Relaxed structures from a DFT study of these cases:
- Zr in place of one Al atom in the top plane of the Al/Ru-terminated RuAl(110) surface
- Zr in place of one Al atom 2.1 Å below the Al/Ru-terminated RuAl(110) surface
- Zr in place of one Al atom 4.2 Å below the Al/Ru-terminated RuAl(110) surface

They can include metastable forms, forms that only their symmetry keeps from distorting, and reference structures, such as a clean host or a free molecule. Many lattices were held, and may come from another functional. Learned potentials proposed many of the starting structures, and made any amorphous part.

A slab (35 Al, 36 Ru and 1 Zr atoms), relaxed in rev-vdW-DF2 with the first 24 atoms held:
72
Lattice="8.9748 0 0 -2.9916 8.4615 0 0 0 24.1" pbc="T T F"
Ru 4.487 0 5.5
Al 1.994 0.705 5.5
Ru -0.499 1.41 5.5
Al 5.983 2.115 5.5
Ru 3.49 2.821 5.5
Al 0.997 3.526 5.5
Ru -1.496 4.231 5.5
Al 4.986 4.936 5.5
Ru 2.493 5.641 5.5
Al 0 6.346 5.5
Ru -2.493 7.051 5.5
Al 3.989 7.756 5.5
Al 0 0 7.615
Ru 6.482 0.705 7.615
Al 3.989 1.41 7.615
Ru 1.496 2.115 7.615
Al -0.997 2.821 7.615
Ru 5.485 3.526 7.615
Al 2.992 4.231 7.615
Ru 0.499 4.936 7.615
Al -1.994 5.641 7.615
Ru 4.487 6.346 7.615
Al 1.994 7.051 7.615
Ru -0.499 7.756 7.615
Al 1.997 0.701 9.708
Ru -0.497 1.409 9.72
Al 5.984 2.111 9.711
Ru 3.49 2.82 9.723
Al 0.996 3.529 9.711
Ru 7.478 4.231 9.72
Al 4.984 4.939 9.708
Ru 2.491 5.644 9.729
Al 0.001 6.347 9.713
Ru -2.493 7.051 9.718
Al 3.988 7.755 9.713
Ru 1.498 8.459 9.729
Ru 6.481 0.699 11.836
Al 3.992 1.414 11.841
Ru 1.498 2.11 11.815
Al -0.997 2.82 11.833
Ru 5.483 3.53 11.816
Al 2.988 4.226 11.841
Ru 0.499 4.941 11.836
Al -1.994 5.648 11.832
Ru 4.481 6.343 11.835
Ru -0.493 7.759 11.835
Al 5.982 8.453 11.832
Al 1.994 7.051 11.859
Al 1.991 0.714 13.914
Ru 8.474 1.401 13.928
Al 5.979 2.127 13.908
Al 1.001 3.512 13.907
Ru -1.494 4.238 13.928
Al 4.989 4.925 13.914
Ru 6.481 7.05 13.94
Ru 4.486 0.007 13.977
Ru 3.491 2.819 13.953
Ru 2.493 5.633 13.977
Al 0.005 6.352 13.955
Al 3.983 7.75 13.955
Ru 6.468 0.779 16.042
Ru 1.478 2.11 16.028
Al -0.997 2.819 16.033
Ru 5.501 3.528 16.028
Ru 0.512 4.859 16.041
Ru 4.55 6.289 16.04
Ru -0.562 7.811 16.04
Al 8.922 0.006 16.056
Al 3.964 1.449 16.105
Al 3.016 4.191 16.105
Al -1.943 5.633 16.055
Zr 1.993 7.05 16.261

A slab (35 Al, 36 Ru and 1 Zr atoms), relaxed in rev-vdW-DF2 with the first 24 atoms held:
72
Lattice="8.9748 0 0 -2.9916 8.4615 0 0 0 24.1" pbc="T T F"
Ru 4.487 0 5.5
Al 1.994 0.705 5.5
Ru -0.499 1.41 5.5
Al 5.983 2.115 5.5
Ru 3.49 2.821 5.5
Al 0.997 3.526 5.5
Ru -1.496 4.231 5.5
Al 4.986 4.936 5.5
Ru 2.493 5.641 5.5
Al 0 6.346 5.5
Ru -2.493 7.051 5.5
Al 3.989 7.756 5.5
Al 0 0 7.615
Ru 6.482 0.705 7.615
Al 3.989 1.41 7.615
Ru 1.496 2.115 7.615
Al -0.997 2.821 7.615
Ru 5.485 3.526 7.615
Al 2.992 4.231 7.615
Ru 0.499 4.936 7.615
Al -1.994 5.641 7.615
Ru 4.487 6.346 7.615
Al 1.994 7.051 7.615
Ru -0.499 7.756 7.615
Al 1.998 0.705 9.714
Ru -0.496 1.41 9.726
Al 5.979 2.127 9.698
Ru 3.488 2.821 9.724
Al 0.997 3.526 9.714
Ru -1.493 4.23 9.724
Al 4.991 4.924 9.698
Ru 2.491 5.641 9.726
Al -0.003 6.346 9.714
Ru -2.492 7.054 9.728
Al 3.989 7.756 9.706
Ru 1.495 8.459 9.728
Ru 6.467 0.742 11.788
Al 3.975 1.418 11.844
Ru 1.491 2.115 11.837
Al -0.993 2.834 11.844
Ru 5.485 3.525 11.849
Al 2.988 4.217 11.844
Ru 0.504 4.935 11.837
Al -1.98 5.633 11.844
Ru 4.502 6.308 11.788
Ru -0.498 7.756 11.841
Al 0.002 0.001 11.851
Al 1.992 7.049 11.85
Al 1.98 0.728 13.946
Al 0.015 6.322 13.946
Ru 4.415 0.011 13.972
Ru -0.463 1.465 13.977
Al 5.981 2.104 13.955
Ru 3.503 2.826 13.962
Al 0.998 3.524 13.956
Ru 7.468 4.223 13.962
Al 4.988 4.946 13.954
Ru 2.458 5.584 13.977
Ru -2.42 7.038 13.973
Zr 3.989 7.756 14.017
Ru 5.484 3.525 16.027
Ru -0.498 7.755 16.049
Al 3.963 1.423 16.095
Ru 1.482 2.093 16.067
Al -0.98 2.861 16.109
Al 2.974 4.187 16.109
Ru 0.512 4.954 16.068
Al -1.968 5.627 16.096
Al 2.008 7.066 16.147
Al 5.97 8.444 16.147
Ru 6.458 0.789 16.178
Ru 4.511 6.259 16.178

A slab (35 Al, 36 Ru and 1 Zr atoms), relaxed in rev-vdW-DF2 with the first 24 atoms held:
72
Lattice="8.9748 0 0 -2.9916 8.4615 0 0 0 24.1" pbc="T T F"
Ru 4.487 0 5.5
Al 1.994 0.705 5.5
Ru -0.499 1.41 5.5
Al 5.983 2.115 5.5
Ru 3.49 2.821 5.5
Al 0.997 3.526 5.5
Ru -1.496 4.231 5.5
Al 4.986 4.936 5.5
Ru 2.493 5.641 5.5
Al 0 6.346 5.5
Ru -2.493 7.051 5.5
Al 3.989 7.756 5.5
Al 0 0 7.615
Ru 6.482 0.705 7.615
Al 3.989 1.41 7.615
Ru 1.496 2.115 7.615
Al -0.997 2.821 7.615
Ru 5.485 3.526 7.615
Al 2.992 4.231 7.615
Ru 0.499 4.936 7.615
Al -1.994 5.641 7.615
Ru 4.487 6.346 7.615
Al 1.994 7.051 7.615
Ru -0.499 7.756 7.615
Ru 4.487 0 9.742
Al 1.99 0.688 9.715
Ru -0.493 1.412 9.73
Al 6 2.106 9.716
Ru 3.507 2.777 9.681
Al 0.994 3.524 9.721
Ru -1.496 4.231 9.737
Al 4.989 4.937 9.721
Ru 2.476 5.685 9.681
Al -0.016 6.356 9.716
Ru 6.476 7.049 9.73
Al 3.993 7.773 9.715
Al 0 0 11.863
Ru 6.482 0.703 11.862
Al 3.999 1.4 11.881
Ru 1.468 2.05 11.861
Al -0.976 2.801 11.864
Ru 5.56 3.501 11.861
Zr 2.992 4.23 11.865
Ru 0.423 4.959 11.861
Al 6.959 5.66 11.864
Ru 4.516 6.411 11.861
Al 1.985 7.061 11.881
Ru -0.498 7.758 11.862
Ru 4.488 -0.001 13.998
Al 1.994 0.686 13.994
Ru -0.489 1.409 13.98
Al 6.001 2.103 13.99
Al 0.99 3.524 13.986
Ru -1.495 4.23 13.972
Al 4.994 4.937 13.986
Al -0.017 6.357 13.99
Ru 6.474 7.051 13.98
Al 3.991 7.774 13.993
Ru 3.507 2.778 14.052
Ru 2.478 5.682 14.052
Ru 6.486 0.711 16.097
Ru 1.495 2.117 16.084
Al -0.998 2.826 16.086
Ru 5.48 3.521 16.087
Al 2.992 4.23 16.139
Ru 0.504 4.94 16.087
Al -1.992 5.634 16.086
Ru 4.49 6.343 16.084
Ru -0.5 7.749 16.098
Al -2.99 8.461 16.1
Al 3.991 1.388 16.155
Al 1.995 7.072 16.155
